[DFT-HSE06] IrHgTe4 (P2/m) (remark: doubtful: it includes the strain energy of another functional's geometry): energy of formation = -0.20 eV per atom